DFT results

With optB86b-vdW, we obtain for a bilayer of GaSe-type Ga2SSe (Se-Ga-Ga-S from the bottom) on GaS midway between AbbA BccB and AbbA CaaC stacking (sites lettered from the bottom, anions in capitals, strained to a common lattice) (remark: not checked against measurements; sensitive to the choice of valence shells) an energy relative to AbbA BccB stacking of 11.47 meV per unit cell and an interlayer spacing between the facing atomic planes of 3.298 Å.